{"formula": "monoclinic ZrO2", "case": "Cl-Y pair (Cl_{O}–Y_{Zr}), charge -1, spin 1/2, on the O site with 3 Zr at a mean 2.09 Å, about C1 symmetry, nucleus: Zr with 7 O at 2.06 to 2.29 Å, 5.56 Å from the atom with the most spin", "xc": "DD-PBE0 on HSE06 geometries", "remark": "hardly checked against measurements for such a metal; the orbital term is left out, and may be large; the isotropic part lacks core polarization", "axial ⁹¹Zr hyperfine coupling b (A∥ = a + 2b) [MHz]": 0.33}